- nitrided SiO$_{2}$ on the (0001) and (000-1) faces of 4H-SiC, C atom (bonded to 2 H at 1.09 to 1.10 Å and 2 Si at 1.91 to 1.97 Å; bonded to the added H; 1.3 Å into the amorphous SiO2 from the interface at the Si face (0001) of 4H-SiC) at interstitial H (charge -1; 1.5 Å into the amorphous SiO2 from the interface at the Si face (0001) of 4H-SiC) in a stack: r²SCAN ΔSCF on HSE06 geometries (remark: atoms' shifts narrowly missed their lab check; one small model of the interface; includes a wider rearrangement of the stack; atoms move off their sites) ΔBE (C 1s, same atom, with defect minus without) -0.64 eV
- hydroxylated monoclinic ZrO$_{2}$($\bar{1}$11) surface (4.5 bridging OH/nm²), C atom (in C12H29N3Ta; bonded to 3 H and C; one of 7 alike) of the adsorbed product of the step O-H* + Ta(NtBu)(NEt2)3 → O-Ta(NtBu)(NEt2)2* + HNEt2, coverage 0.75 per nm²: PBEsol ΔSCF on r²SCAN+rVV10 geometries (remark: not checked against measurements; the product may have lower forms) core-level C 1s binding-energy shift (relative to C bonded to 3 H and C in gaseous Ta(NtBu)(NEt2)3, C-C 1.53 Å) -0.45 eV
- α-cristobalite SiO$_{2}$(101) with 4.9 Q³ silanols/nm², C atom (in C3H9O5Si; bonded to 3 H and O; one of 3 alike) of the adsorbed product of the step O-SiMe(OMe)2* + O3 → O-Si(OMe)2(OOOMe)* (earlier: SiMe(OMe)3 binds at O-H and loses OMe as MeOH), coverage 0.61 per nm²: HSE06 ΔSCF on r²SCAN+rVV10 geometries (remark: not checked against measurements; the product may have lower forms) core-level C 1s binding-energy shift (relative to C bonded to 3 H and O in gaseous SiMe(OMe)3) 0.26 eV
- clean Pd(111), C atom (bonded to 3 H and N; one of 6 alike) of intact adsorbed HfCp(NMe2)3, coverage 0.95 per nm²: PBEsol ΔSCF on r²SCAN+rVV10 geometries (remark: not checked against measurements) E$_{B}$(C 1s) + Φ(adsorbate-free surface) − E$_{B}$(C 1s, C bonded to 3 H and N in gas-phase HfCp(NMe2)3) -0.10 eV
- bare a-Al$_{2}$O$_{3}$ surface, C atom (bonded to 3 H and C) of intact adsorbed EtSH, coverage 0.90 per nm²: HSE06 ΔSCF on r²SCAN+rVV10 geometries (remark: not checked against measurements; one small patch, and a learned potential made the glass; at best metastable, as a reacted form is lower) E$_{b}$(C 1s) − E$_{b}$(1s of C bonded to 3 H and C in gaseous EtSH) 0.09 eV
- clean Cu(111), C atom (bonded to 3 H and Si; one of 3 alike) of intact adsorbed trimethyl(pyrrolidino)silane, coverage 0.67 per nm²: RPBE ΔSCF on r²SCAN+rVV10 geometries (remark: not checked against measurements) core-level C 1s binding-energy shift (relative to C bonded to 3 H and Si in gaseous SiMe3(NC4H8), after adding the adsorbate-free surface's work function) -0.93 eV
- clean β-Si$_{3}$N$_{4}$(0001) slab, C atom (bonded to 2 H, N and C; C-N 1.46 Å, C-C 1.53 Å; one of 3 alike) of intact adsorbed Hf(NEtMe)4, coverage 0.67 per nm²: HSE06 ΔSCF on r²SCAN+rVV10 geometries (remark: not checked against measurements; the surface is metastable, as it has a lower form; partly dissociated, with a bond stretched by over 18%) C 1s binding energy shift relative to C bonded to 2 H, N and C in gas-phase Hf(NEtMe)4 0.42 eV
- clean (101) face of TiO$_{2}$ in the anatase structure, C atom (bonded to O and 2 C) of intact adsorbed acetone, coverage 0.86 per nm²: PBEsol ΔSCF on r²SCAN+rVV10 geometries (remark: not checked against measurements; less sure, as electrons probably drifted into a level that the hole pulls down) core-level C 1s binding-energy shift (relative to C bonded to O and 2 C in gaseous acetone) -0.06 eV
- a-Si$_{2}$N$_{2}$O carrying 1.7 NH$_{2}$, 3.4 OH and 3.4 NH groups per square nanometre, C atom (in CF2; bonded to 2 F, and to N and Si of the surface) of reacted CF2 (inserted into a surface Si-N bond), coverage 0.85 per nm²: r²SCAN ΔSCF on r²SCAN+rVV10 geometries (remark: not checked against measurements; one small patch, and a learned potential made the glass; the surface is metastable, as it has a lower form; other products may be lower) C 1s binding energy shift relative to C bonded to 2 F in gas-phase CF$_{2}$ -4.22 eV, C 1s initial-state shift vs. C bound to 2 F in CF$_{2}$(g) -1.10 eV, final-state component ΔE$_{final}$ of the C 1s shift from C bonded to 2 F in CF$_{2}$ gas -3.12 eV
- amorphous InGaZnO$_{4}$ bearing 6.9 OH groups per square nanometer, C atom (in C5H14NOSn; bonded to H, 2 C and Sn) of the adsorbed product of the step O-Sn(iPr)(NMe2)2* + H2O → O-Sn(iPr)(NMe2)(OH)* + HNMe2 (earlier: Sn(iPr)(NMe2)3 binds at O-H and loses NMe2 as HNMe2), coverage 0.86 per nm²: HSE06 ΔSCF on r²SCAN+rVV10 geometries (remark: not checked against measurements; one small patch, and a learned potential made the glass; the surface is metastable, as it has a lower form; the product may have lower forms) core-level C 1s binding-energy shift (relative to C bonded to H, 2 C and Sn in gaseous Sn(iPr)(NMe2)3) -0.38 eV
- clean Al(111), C atom (in C12H10Co2O6; bonded to 3 H and C; one of 3 alike) of reacted dicobalt hexacarbonyl tert-butylacetylene (rearranged), coverage 0.91 per nm²: PBEsol ΔSCF on r²SCAN+rVV10 geometries (remark: not checked against measurements; other products may be lower; the hole is probably overscreened in this small cell; a charge-transfer final state, so the main line may lie higher) core-level C 1s binding-energy shift (relative to C bonded to 3 H and C in gaseous CCTBA, after adding the adsorbate-free surface's work function) -1.25 eV
- C (Fd-3m), Ni on C's site, charge +2, atom: C with 3 C at 1.50 Å and 1 Ni at 1.77 Å, 1.8 Å from the defect: r²SCAN ΔSCF (remark: such values missed their lab check; one k-point can split like atoms by about 0.3 eV; less sure, as charge may have moved towards the hole) C 1s BE shift vs. pristine crystal 1.21 eV, ΔE$_{B}$(C 1s) due to final-state effects (vs. the pristine host) -0.67 eV